First-principles data

PET-MAD-S 1.6 (machine-learned potential) predicts that Hg3SnSe2Br6 (space group C2/m, No. 12) has an elastic Debye temperature of 132.8 K.

PBEsol predicts that SrTe3 (space group P-421m) has an elastic Debye temperature of 194.1 K.